DFT results

Ni4Pd5 (Immm, orthorhombic), spins ferromagnetic by GGA-PBEsol -> magnetization M 0.50 Bohr magnetons per atom
Cd6SSeTe4 (Cm, monoclinic) by GGA-PBEsol -> Debye temperature from elastic constants 141.3 K, hole eff. mass (directional harmonic avg.) 0.248 m₀
MoIrCo5Al (Amm2), -0.5% biaxial strain in the (100) plane by GAM -> strain energy 1.351 meV per atom, average in-plane stress (tensile positive) -2.639 GPa
Hg4MgSe2Te3 (I-4m2, tetragonal) by LDA (remark: without LO-TO splitting) -> ω_max(Γ) 290 cm^-1
MoWSSe2Te (P3m1, trigonal), +2% biaxial strain in the (0001) plane by BEEF-vdW -> mean atomic volume 23.3 Å^3/atom
manganese aluminum (MnAl) (Pm-3m, cubic) by GGA-PBEsol -> D(E) averaged from about 0.2 eV below to about 0.2 eV above E_F 1.040 states/eV per atom, average Fermi velocity 2.636 10⁵ m/s, spin polarization P close to the Fermi level -82.18 %, maximum local spin moment 1.822 Bohr magnetons; vs experiment: MnAl (τ, P4/mmm): ordered moment 1.94 μB (for Mn)
NdPd2Sn2 (I4/mmm), -3% uniaxial strain along [100] by HSEsol -> magnetization M 0.63 Bohr magnetons per atom
CdZn5Se4Te2 (P31m) by GLLB-SC -> calculated E_g 1.65 eV